* Si dangling-bond site (neighbours: two C, one O) near the SiO₂-on-3C-SiC(001) interface, 0.8 Å into the 3C-SiC from interface 1: hybrid DFT (HSE06) (remark: one site in one model) net spin moment (charge state +1) 0.00 μB, length of the Si atom's shortest bond, to O (charge state +1) 1.576 Å, intrinsic atomic orbital (IAO) charge of the Si atom (charge state +1) 1.42 e